DFT results

We ran r2SCAN+rVV10 on CrSe2 in R3m, #160 (evaluated at temperature T = 600 K) and found that its lattice thermal conductivity within one 100 nm grain (a) is 12 W/(m K), its lattice thermal conductivity within one 100 nm grain (b) is 12 W/(m K) and its lattice thermal conductivity within one 100 nm grain (c) is 0.65 W/(m K).

When PdSSn in Pca21, #29 (evaluated at temperature T = 300 K) is calculated with r²SCAN, the lattice thermal conductivity within one 100 nm grain (a) is 5.5 W/(m K), the lattice thermal conductivity within one 100 nm grain (b) is 4.3 W/(m K) and the lattice thermal conductivity within one 100 nm grain (c) is 6.3 W/(m K).

We ran r²SCAN on As2O8Pd3 in P-1, #2 (evaluated at temperature T = 300 K) and found that its lattice thermal conductivity within one 100 nm grain (a) is 6.5 W/(m K), its lattice thermal conductivity within one 100 nm grain (b) is 3.6 W/(m K) and its lattice thermal conductivity within one 100 nm grain (c) is 5.2 W/(m K).

We ran r2SCAN+U on InMoO4 in P21/c (at 300 K) and found that its lattice thermal conductivity within one 100 nm grain (a) is 3.1 W/(m K), its lattice thermal conductivity within one 100 nm grain (b) is 4.8 W/(m K) and its lattice thermal conductivity within one 100 nm grain (c) is 4.0 W/(m K).